DFT results

When a two-dimensional structure of stannous oxide is calculated with HSE06@PBE, the ionization potential is 6.03 eV.
We ran GGA-PBE on a two-dimensional structure of ordered Bi2S1.5Te1.5 (+2% in-plane uniaxial strain perpendicular to the shortest lattice vector) (remark: doubtful) and found that its ionization potential is 5.32 eV.
We ran HSE06@PBE on a two-dimensional structure of tungsten diselenide and found that its ionization potential is 5.32 eV.
We ran HSE03 on a sheet of W2SSe3 (remark: doubtful) and found that its ionization potential is 5.36 eV.
We ran HSE06@PBE on a two-dimensional structure of tungsten telluride and found that its ionization potential is 4.83 eV.
We ran GGA-PBEsol on a sheet of GeSe and found that its ionization potential is 4.30 eV.
We ran revPBE on a two-dimensional structure of tin monoselenide (-2% in-plane biaxial strain) (remark: doubtful: the cell's symmetry or starting geometry may have kept it from a lower structure) and found that its ionization potential is 4.08 eV.
When a sheet of ScGe2SbS5 (+1% biaxial strain in its plane) is calculated with RPBE (remark: doubtful), the ionization potential is 6.38 eV.
We ran revPBE+SOC on a two-dimensional structure of molybdenum ditelluride and found that its ionization potential is 4.64 eV.
When a two-dimensional structure of W2MoS5Se is calculated with GGA-PBEsol (remark: doubtful), the ionization potential is 5.82 eV.
We ran PBE+D4 on a two-dimensional structure of BiSbTe3 (-1.5% in-plane uniaxial strain perpendicular to the shortest lattice vector) and found that its ionization potential is 5.05 eV.
We ran TPSS on a two-dimensional structure of nickel(II) fluoride and found that its ionization potential is 7.45 eV.
We ran HSE06+D3(BJ) on a two-dimensional structure of diindium tritelluride and found that its ionization potential is 5.35 eV.
We ran GGA-PBEsol on a sheet of Sb4Se3Te3 (+3% biaxial strain in its plane) and found that its ionization potential is 5.34 eV.
We ran r2SCAN+rVV10 on a two-dimensional structure of HfSSe (-1% in-plane biaxial strain) and found that its ionization potential is 6.05 eV.
When a two-dimensional structure of Ga3Te2Se is calculated with GGA-PBE (remark: doubtful), the ionization potential is 5.24 eV.